First-principles data

Calculations on substitutional Os solute on the Au site at a coherent (111) twin boundary in Au in No. 225 with PBEsol on r²SCAN geometries (remark: not checked against measurements; this method finds another magnetic state) yield an E_seg at the site nearest the fault plane, negative for binding of 0.088 eV and a ΔE_seg (most favorable site near the fault, negative = segregation favored) of 0.065 eV. With rev-vdW-DF2, we obtain for I_Zr in ZrSi2(021) (Si-terminated, site depth 4.3 Å) (axes c < a < b, I relaxes off the site) (remark: this method missed its lab check on pure metals; reference state: a host atom moved far off its site) an energy change on moving the impurity to this site from an equivalent site 4.6 Å below the surface of 0.75 eV. Calculations on interstitial Au at the coherent twin boundary on (111) in Ge in Fd-3m (charge +1) with r²SCAN (VASP) (remark: not checked against measurements; the reference site may not be converged) yield a segregation energy for the most stable site in the planar fault, with negative values meaning binding of -0.122 eV. Calculations on S in place of one Si atom 0.6 Å below the Co/Si-terminated CoSi(100) surface (S relaxes off the site) with BEEF-vdW on rescaled rev-vdW-DF2 geometries (remark: the same calculation in rev-vdW-DF2 missed its lab check on pure metals) yield an energy change on moving the impurity to this site from an equivalent site 4.4 Å below the surface of -1.65 eV. With HSE06 on r²SCAN geometries (VASP), we obtain for substitutional Ca on the In site at the (111) intrinsic stacking fault in InSb in No. 216 (defect charge of -1) (remark: not checked against measurements; uncertain by about 0.005 eV from the potential step across the fault) a dopant segregation energy at the site closest to the fault plane, taken from the side of the polar fault with the lower dopant energy, negative values meaning segregation is favored of -0.080 eV. With PBEsol on r²SCAN geometries, we obtain for H_i at the I1 fault lying in the (0001) plane in GaN in No. 186 (defect charge of +1) (remark: not checked against measurements) a minimum segregation energy over sites in the planar fault, for the side of the polar fault on which the defect has the lower energy, negative if bound to the fault of 0.029 eV and a minimum segregation energy over sites near the planar fault, for the side of the polar fault on which the defect has the lower energy, negative if bound to the fault of -0.017 eV. Calculations on Mg replacing Ta at a stacking fault with (0001) fault plane in Si2Ta in No. 180 (fault vector 1/6[2-1-10]) with r²SCAN (remark: not checked against measurements) yield an E_seg at the site nearest the fault plane, negative for binding of 0.267 eV, a ΔE_seg (most favorable site near the fault, negative = segregation favored) of 0.093 eV and a change in fault energy per 1% of sites, estimated for a dilute random solid solution of 5.4 mJ/m². With r²SCAN, we obtain for Si substituting for Ru at the unstable stacking fault for 1/3[1-100] slip on (0001) in Ru in No. 194 (remark: not checked against measurements; the reference site may not be converged) an E_seg at the site nearest the fault plane, negative for binding of -0.502 eV and a change in fault energy per 1% of sites, estimated for a dilute random solid solution of -19.8 mJ/m². With r²SCAN, we obtain for Zn_Al at the inversion domain boundary with the IDB* structure on the (10-10) plane in AlN in No. 186 (defect charge of -1) (remark: not checked against measurements) an E_seg at the site nearest the fault plane, negative for binding of -0.045 eV. Calculations on the Si vacancy at the stacking fault on (110) in WSi2 in I4/mmm (with a shift of 1/4[1-11]) with r²SCAN (remark: not checked against measurements) yield an E_seg at the site nearest the fault plane, negative for binding of -0.777 eV. Calculations on substitutional Ga on the Cu site at the (111) intrinsic stacking fault in Cu in No. 225 with PBEsol on r²SCAN geometries (remark: not checked against measurements) yield an E_seg at the site nearest the fault plane, negative for binding of -0.068 eV. With r²SCAN, we obtain for Ti substituting for Ta at the unstable stacking fault for 1/2[1-11] slip on (110) in Ta in No. 229 (remark: not checked against measurements) an E_seg at the site nearest the fault plane, negative for binding of -0.126 eV and a change in fault energy per 1% of sites, estimated for a dilute random solid solution of -6.5 mJ/m².